{"formula": "RbH", "sg": "No. 160", "case": "constrained to the CsH lattice", "xc": "PBEsol", "static dielectric constant": 11.7}
{"formula": "K2CdSnO4", "sg": "I-4", "xc": "r2SCAN", "static dielectric constant": 10.6}
{"formula": "ScVO4", "sg": "P2/c", "xc": "r2SCAN", "remark": "doubtful: two programs disagree under PBEsol", "static dielectric constant": 63.2}
{"formula": "LaZrNO2", "sg": "No. 24", "xc": "r2SCAN", "static dielectric constant": 48.0}